DFT results

[r2SCAN+U shifted to the HSE06 gap] KCoPO4·H2O [Pc]: photon energy hν at the 1 per micron onset of direct absorption = 4.98 eV, calculated absorption onset energy minus bandgap = 0.13 eV, photon energy hν at the 10 per micron onset of direct absorption = 6.98 eV, α at 589 nm (direct transitions only) = 0.00 per μm, ideal solar cell efficiency for a 0.5 μm thick absorber with direct absorption only = 0.0 %
[r2SCAN+rVV10 shifted to the HSE06 gap] Gd(OH)2Br [P21/m]: photon energy hν at the 1 per micron onset of direct absorption = 5.44 eV, calculated absorption onset energy minus bandgap = 0.14 eV, photon energy hν at the 10 per micron onset of direct absorption = 6.52 eV, α at 589 nm (direct transitions only) = 0.00 per μm, ideal solar cell efficiency for a 0.5 μm thick absorber with direct absorption only = 0.0 %
[r2SCAN shifted to the HSE06 gap] Ac1 Cs3 O8 Sb2 [#164]: photon energy hν at the 1 per micron onset of direct absorption = 4.86 eV, calculated absorption onset energy minus bandgap = 0.29 eV, photon energy hν at the 10 per micron onset of direct absorption = 5.41 eV, α at 589 nm (direct transitions only) = 0.00 per μm, ideal solar cell efficiency for a 0.5 μm thick absorber with direct absorption only = 0.0 %
[r2SCAN shifted to the HSE06 gap] β-potassium tetrahydroborate: photon energy hν at the 1 per micron onset of direct absorption = 7.71 eV, calculated absorption onset energy minus bandgap = 0.30 eV, photon energy hν at the 10 per micron onset of direct absorption = 7.83 eV, α at 589 nm (direct transitions only) = 0.00 per μm, ideal solar cell efficiency for a 0.5 μm thick absorber with direct absorption only = 0.0 %
[r2SCAN shifted to the HSE06 gap] CaSeF6 [R-3]: photon energy hν at the 1 per micron onset of direct absorption = 6.02 eV, calculated absorption onset energy minus bandgap = 0.05 eV, photon energy hν at the 10 per micron onset of direct absorption = 6.09 eV, α at 589 nm (direct transitions only) = 0.00 per μm, ideal solar cell efficiency for a 0.5 μm thick absorber with direct absorption only = 0.0 %
[r2SCAN shifted to the HSE06 gap] Ca1 In2 O8 Si2 [#14]: photon energy hν at the 1 per micron onset of direct absorption = 5.42 eV, calculated absorption onset energy minus bandgap = 0.79 eV, photon energy hν at the 10 per micron onset of direct absorption = 5.95 eV, α at 589 nm (direct transitions only) = 0.00 per μm, ideal solar cell efficiency for a 0.5 μm thick absorber with direct absorption only = 0.0 %
[r2SCAN shifted to the HSE06 gap] InBF₄ (indium(I) tetrafluoroborate) [#31]: photon energy hν at the 1 per micron onset of direct absorption = 5.40 eV, calculated absorption onset energy minus bandgap = 0.04 eV, photon energy hν at the 10 per micron onset of direct absorption = 5.51 eV, α at 589 nm (direct transitions only) = 0.00 per μm, ideal solar cell efficiency for a 0.5 μm thick absorber with direct absorption only = 0.0 %
[r2SCAN shifted to the HSE06 gap] CsAsOF4 [P21/c]: photon energy hν at the 1 per micron onset of direct absorption = 6.60 eV, calculated absorption onset energy minus bandgap = 0.18 eV, photon energy hν at the 10 per micron onset of direct absorption = 7.36 eV, α at 589 nm (direct transitions only) = 0.00 per μm, ideal solar cell efficiency for a 0.5 μm thick absorber with direct absorption only = 0.0 %
[r2SCAN+rVV10 shifted to the HSE06 gap] C₈H₇CuF₃N₄O₄S [#9]: photon energy hν at the 1 per micron onset of direct absorption = 4.45 eV, calculated absorption onset energy minus bandgap = 0.00 eV, photon energy hν at the 10 per micron onset of direct absorption = 4.46 eV, α at 589 nm (direct transitions only) = 0.00 per μm, ideal solar cell efficiency for a 0.5 μm thick absorber with direct absorption only = 0.0 %
[r2SCAN shifted to the HSE06 gap] Lu3(SeO3)4F [P63]: photon energy hν at the 1 per micron onset of direct absorption = 6.29 eV, calculated absorption onset energy minus bandgap = 0.05 eV, photon energy hν at the 10 per micron onset of direct absorption = 6.35 eV, α at 589 nm (direct transitions only) = 0.00 per μm, ideal solar cell efficiency for a 0.5 μm thick absorber with direct absorption only = 0.0 %
[r2SCAN+rVV10 shifted to the HSE06 gap] C₁₂H₈P₈ [#2]: photon energy hν at the 1 per micron onset of direct absorption = 2.90 eV, calculated absorption onset energy minus bandgap = 0.06 eV, photon energy hν at the 10 per micron onset of direct absorption = 3.48 eV, α at 589 nm (direct transitions only) = 0.00 per μm, ideal solar cell efficiency for a 0.5 μm thick absorber with direct absorption only = 5.6 %
[r2SCAN shifted to the HSE06 gap with spin–orbit coupling] Br6 K2 Na3 Tl1 [#12]: photon energy hν at the 1 per micron onset of direct absorption = 4.24 eV, calculated absorption onset energy minus bandgap = 0.16 eV, photon energy hν at the 10 per micron onset of direct absorption = 4.49 eV, α at 589 nm (direct transitions only) = 0.00 per μm, ideal solar cell efficiency for a 0.5 μm thick absorber with direct absorption only = 0.0 %